With transition-state theory on rev-vdW-DF2//r²SCAN+rVV10, we obtain for the reaction Zr(NMe2)4 → C8H23N4Zr* + H* (by C-H scission; Zr(NMe2)4 = tetrakis(dimethylamido)zirconium) at a full inhibitor layer of acetic acid (bound by AcOH → C2H3O2* + ½ H2; 7.4 per nm²), less one molecule per cell, on W (110), bare (1.48 nm² cell, gas at 10 Pa) (remark: not checked against measurements; a product has no bond to the surface, and might desorb; an unconfirmed saddle; with estimated vibrations) a decadic logarithm of the reverse reaction rate constant, k in s⁻¹, at 250 °C of 3.3. With transition-state theory on r²SCAN+rVV10, we obtain for the reaction [CH3S]* + Mo(CO)6 → [CH3S]Mo(CO)5* + CO at a full inhibitor layer of methanethiol (bound by MeSH → CH3S* + ½ H2; 7.8 per nm²) on bare Mo(110) (1.54 nm² cell, gas at 10 Pa) (remark: not checked against measurements; a product has no bond to the surface, and might desorb; from a constrained structure, not a true saddle; with estimated vibrations) a decadic logarithm of the reverse reaction rate constant, k in s⁻¹, at 250 °C of 3.9. Calculations on the reaction [C6H6N]* + Zr(NMe2)4 → NMe2* + [C6H6N]Zr(NMe2)3* (Zr(NMe2)4 = tetrakis(dimethylamido)zirconium) at a full inhibitor layer of aniline (bound by aniline → C6H6N* + ½ H2; 4.5 per nm²), less one molecule per cell, on clean TiN(100) (1.78 nm² cell, gas at 10 Pa) with transition-state theory on r²SCAN+rVV10 (remark: not checked against measurements; a product has no bond to the surface, and might desorb; an unconfirmed saddle; other bonds change too; with estimated vibrations) yield a decadic logarithm of the reverse reaction rate constant, k in s⁻¹, at 250 °C of 5.3. With transition-state theory on rev-vdW-DF2//r²SCAN+rVV10, we obtain for the reaction Hf(NMe2)4 → C8H23HfN4* + H* (by C-H scission; Hf(NMe2)4 = tetrakis(dimethylamido)hafnium) at a full inhibitor layer of 3-hexyne (bound by hexyne → C6H9* + ½ H2; 2.7 per nm²) on Cu (111), bare (1.48 nm² cell, gas at 10 Pa) (remark: not checked against measurements; a product has no bond to the surface, and might desorb; an unconfirmed saddle; the inhibitors move aside, over an unknown barrier; with estimated vibrations) a decadic logarithm of the reverse reaction rate constant, k in s⁻¹, at 250 °C of 12.2. Calculations on the reaction [C4H8O3P]H* + RuO4 → [C4H8O3P]ORuO2(OH)* at a full inhibitor layer of butylphosphonic acid (bound by BuPO3H2 → PC4H10O3* + ½ H2; 5.7 per nm²) on Ru (0001), bare (1.57 nm² cell, gas at 10 Pa) with transition-state theory on optB88-vdW//r²SCAN+rVV10 (remark: not checked against measurements; each molecule is taken to wait as the bound ion; the reference layer relaxed to a lower form; with estimated vibrations) yield a decadic logarithm of the reverse reaction rate constant, k in s⁻¹, at 250 °C of -3.5 and a log10 of the probability of reaction per gas-surface collision at 250 °C of -7.0. With transition-state theory on HSE06-D3(BJ)//r²SCAN+rVV10, we obtain for the reaction Hf(NMe2)4 → HfC8H24N4(H)* (in which the surface's O-H bond parts, with what it took from the surface in brackets; Hf(NMe2)4 = tetrakis(dimethylamido)hafnium) at a full inhibitor layer of benzenethiol (bound by PhSH + OH* → C6H5S* + H2O; 4.2 per nm²) on amorphous HfO2 surface bearing 6.7 OH groups per nm² (1.19 nm² cell, gas at 10 Pa) (remark: not checked against measurements; a product has no bond to the surface, and might desorb; an unconfirmed saddle; one patch of a glass that a learned potential made; other bonds change too; with estimated vibrations) a decadic logarithm of the reverse reaction rate constant, k in s⁻¹, at 250 °C of -1.0.